DFT results

Task: estimate the MACE-MPA-0+D3(BJ) (machine-learned potential) result for Zn2CdS2Se [P3m1] ((0001)-plane biaxial strain: -1.2%).
Answer: volume 22 Å³ per atom

Q: What does PBEsol give for a sheet of GeBiSbTe4 (+3% uniaxial strain along the shortest lattice vector, other dimensions fixed)?
A: The mean distance to the nearest neighbour is 2.959 Å, the height between the outermost atoms is 10.90 Å, the shortest distance from Te to its first shell of neighbours is 2.796 Å and the longest distance from Te to its first shell of neighbours is 3.230 Å.

Q: What does PBE give for MoSeTe [C2/m] (remark: doubtful: it includes the strain energy of another functional's geometry)?
A: The energy relative to the Pm order is 7.957 meV/atom.

Task: estimate the PBEsol result for PbTiBa2O6 [Fm-3m].
Answer: volume 14 Å³ per atom